Calculated properties

According to PBEsol on HSE06 geometries, the point defect Be_Al in wurtzite AlN (charge 0, spin 1/2, about C3v symmetry, nucleus: N with 4 Al at 1.89 to 1.90 Å, 2.88 Å from the atom with the most spin, mean of 3 alike) has an isotropic ¹⁴N hyperfine coupling a of 2.40 MHz, an axial ¹⁴N hyperfine coupling b (A∥ = a + 2b) of 2.92 MHz, a quadrupole coupling eQVzz/h of ¹⁴N of 0.28 MHz and a net spin on the atom (in its Voronoi cell) of 0.055 electrons.